DFT results

crystal & space group & case & method & remark & result \\
\hline
Ge2Si & Imm2 & at 4 GPa & GFN1-xTB (tight binding) & - & lowest zone-centre optic mode frequency (negative when imaginary) 63.16 cm⁻¹ \\
CaMoSe₂Cl & I-4m2, #119 & - & PBE & - & DOS near E$_{F}$ (about ±0.2 eV) 0.559 states/eV per atom \\
Ga$_{2}$CdSiO$_{6}$ & P-6m2 & - & RPBE & doubtful: it includes the strain energy of another functional's geometry & formation energy -1.30 eV atom⁻¹ \\
Co2GeSi & P21 & -0.5% biaxial strain in the (001) plane & PBE & - & theoretical E$_{gap}$ 0.00 eV \\
Mo2SSe3 & - & sheet, +1.6% biaxial strain in its plane & r2SCAN & - & mean nearest-neighbour distance 2.480 Å; thickness t measured between outermost atomic centres 3.331 Å; shortest Se–X distance (X in the first shell) 2.537 Å; maximum distance from Se to its first-shell neighbors 2.555 Å \\
MnFe$_{2}$Co$_{4}$Ni$_{5}$ intermetallic & Pmmm & at 4 GPa & PBEsol & - & average volume per atom 10.4 A^3/atom \\
MoSiC$_{2}$ & P3m1 & +2.4% biaxial strain in the (10-10) plane, other dimensions held & LDA & - & theoretical E$_{gap}$ 0.00 eV \\
Zn$_{3}$SSe$_{2}$ & P3m1 & +1% uniaxial strain along [1-100] & HSE06@PBE & - & theoretical smallest direct gap 2.441 eV \\
ZnB₂I₈ & P-3m1, #164 & - & r2SCAN+D3(BJ) & - & theoretical E$_{gap}$ 0.58 eV \\
C40 TaSi2 & P6422 & -0.75% biaxial strain in the (11-20) plane & LDA & - & DOS near E$_{F}$ (about ±0.2 eV) 0.332 states/eV per atom \\
ordered Sn$_{0.5}$Ge$_{0.5}$Se & - & free-standing 2D crystal & HSE06 & doubtful: the k-points may have missed a band edge, or a crossing of bands & ionisation energy 5.10 eV \\
magnesium scandium lead oxide (MgSc$_{2}$PbO$_{6}$) & Imm2 & - & SevenNet-l3i5+D3(BJ) (machine-learned potential) & - & bulk modulus B$_{0}$ 138 GPa \\
scandium aluminum nitride (Sc$_{4}$Al$_{3}$N$_{7}$) & R-3m & -1.5% biaxial strain in the (0001) plane & PBEsol & - & average volume per atom 9.7 A^3/atom \\
GaTe & - & sheet, on the lattice of GaSe & MS2 & - & theoretical smallest direct gap 2.626 eV \\
Ta$_{6}$PbSn intermetallic & Pm-3 & - & SCAN & - & theoretical E$_{gap}$ 0.00 eV \\
HfSnO4 & Pnc2 & - & r2SCAN & doubtful: it includes the strain energy of another functional's geometry & formation energy -2.91 eV atom⁻¹ \\
BaSrZr2O6 & Amm2 & +1.5% shear strain between [010] and [001] & rigid-ion Morse (force field) & doubtful & total energy per atom referenced to zero strain 1.580 meV/atom; shear stress 2.317 GPa \\
spinel cadmium aluminate & - & - & SevenNet-0+D3(BJ) (machine-learned potential) & - & shear modulus (VRH average) 54.62 GPa; Hill-averaged Young's modulus 149.1 GPa; elastic stiffness constant C$_{11}$ 217.2 GPa; elastic stiffness constant C$_{12}$ 166.2 GPa; elastic stiffness constant C$_{44}$ 90.44 GPa; Hill-averaged Poisson ratio 0.364 \\
Cd4SnS3Te2 & I4mm & - & LDA & doubtful: it includes the strain energy of another functional's geometry & formation energy -0.37 eV atom⁻¹ \\
mercury & P6/mmm & - & PBEsol & - & DOS near E$_{F}$ (about ±0.2 eV) 0.194 states/eV per atom; average v$_{F}$ 11.37 10⁵ m/s \\
CaCu5-type LaNi5 & P6/mmm & - & vdW-DF-C09 & - & DOS near E$_{F}$ (about ±0.2 eV) 1.188 states/eV per atom \\
AuAg$_{7}$InGa intermetallic & Pm & on the lattice of AuAg7InSn & PBEsol & - & DOS near E$_{F}$ (about ±0.2 eV) 0.316 states/eV per atom \\
CuPt-ordered In$_{0.5}$Ga$_{0.5}$P & R3m & +1.5% biaxial strain in the (0001) plane & PBE+D3(BJ) & - & hole eff. mass (directional harmonic avg.) 0.161 m0; total energy per atom referenced to zero strain 4.765 meV/atom; average in-plane stress (tensile positive) 2.159 GPa \\
AgCu4As3S4 & Pm & at 2 GPa & PBE+D3(BJ) & - & DOS near E$_{F}$ (about ±0.4 eV) 0.310 states/eV per atom \\